compound & symmetry & system & theory & remark & result \\
\hline
O vacancy near the interface in HfO₂/SiO₂/Si(110) & - & Si-coordinated site (CN = 2) in a-SiO₂, d = 1.9 Å from interface 1, upper Si(110) face in contact with SiO₂ & HSE06 hybrid DFT & one site in one model; a metastable level; a nearby site is lower; a lower state of another sort isn't counted; the defect moves or rebonds away from this site; not converged with the cell's size; this method missed its lab check; includes rebonding & offset ΔQ of the potential energy minima in the configuration coordinate diagram, +2/+1 17.4 amu^½ Å \\
wurtzite AlN & No. 186 & point defect Pd_Al, spin-polarized, total moment 1 μB at charge state -2 and 0 μB at charge state -3 & DD-r2SCAN & - & generalized coordinate change ΔQ, charge states -2/-3 4.45 amu^½ Å; largest atomic displacement between the -2 and -3 charge states 0.38 Å \\
wurtzite ZnO & P63mc & Bi on Zn's site, net spin 0 μB at charge +3 and 1 μB at charge +2 & HISS & - & generalized coordinate change ΔQ, charge states +3/+2 6.32 amu^½ Å; largest atomic displacement between the +3 and +2 charge states 0.69 Å \\
O vacancy near the interface in ZrO₂/SiO₂/Si(001) & - & 2.3 Å deep in a-SiO₂ beyond interface no. 3 (second interface of SiO₂ with ZrO₂), site bound to 2 Si & HSE06 hybrid DFT & one site in one model; includes a wider rearrangement of the stack; not converged with the cell's size; this method missed its lab check; includes rebonding & offset ΔQ of the potential energy minima in the configuration coordinate diagram, +2/0 29.1 amu^½ Å \\
near-interfacial O_i defect in an a-La₂O₃/a-SiO₂ stack & - & within amorphous La₂O₃, 1.8 Å off interface 1, attached to 4 La in charge state q = +2, to 4 La in charge state q = -2 & HSE06 hybrid DFT & one site in one model; a metastable level; the defect moves or rebonds away from this site; not converged with the cell's size; its depth differs with its charge; this method missed its lab check; includes rebonding & offset ΔQ of the potential energy minima in the configuration coordinate diagram, +2/+1 5.7 amu^½ Å \\
monoclinic HfO₂ & No. 14 & Al_Hf-Al_Hf complex, spin state with total moment 0 μB for defect charge 0 and 1 μB for defect charge -1, metastable form of the defect at charge -1 & DD-r2SCAN & one charge is never the lowest (negative U) & generalized coordinate change ΔQ, charge states 0/-1 5.48 amu^½ Å; largest atomic displacement between the 0 and -1 charge states 0.60 Å \\
tetragonal SrTiO₃ & - & point defect Mg_Ti, spin-polarized, total moment 1 μB at charge state -1 and 0 μB at charge state -2 & DD-r2SCAN & one charge is never the lowest (negative U); depends on the cell's size; may include a distortion of the host itself & generalized coordinate change ΔQ, charge states -1/-2 2.96 amu^½ Å; largest atomic displacement between the -1 and -2 charge states 0.22 Å \\
ordered Hf₀.₅Zr₀.₅O₂ & No. 7 & Si_Hf-V_O complex, on the O sublattice with 2 Hf and 2 Zr neighbours, average bond length 2.19 Å, total magnetization 1 μB for q = +1 and 0 μB for q = 0, in a metastable structure at q = 0 & HISS & one charge is never the lowest (negative U) & generalized coordinate change ΔQ, charge states +1/0 2.30 amu^½ Å; largest atomic displacement between the +1 and 0 charge states 0.11 Å \\